Task: estimate the LAK on r²SCAN geometries result for an O atom (bonded to 4 Ga; 3.87 Å from the defect) at an O vacancy (charge +2; the missing O was bonded to 3 Ga; nearest metals Ga at 1.9 Å, Ga at 2.2 Å, Ga at 2.6 Å, In at 2.8 Å and Ga at 3.1 Å) in amorphous In-Ga mixed oxide with a molar In-to-Ga ratio of 1:2 (remark: such values missed their lab check; a learned potential made the glass; includes a lasting rearrangement of the glass; the sign means little, as η is near 1).
Answer: ¹⁷O quadrupole coupling constant (C_Q) -2.57 MHz

Task: estimate the ωB97M-V//r²SCAN+rVV10 result for AsH₃ on hydroxylated bixbyite Y₂O₃(111) with 3.1 bridging OH per nm² (not dissociated, surface concentration 0.52E14 cm-2) (remark: not checked against measurements).
Answer: adsorption energy (negative if bound) -0.47 eV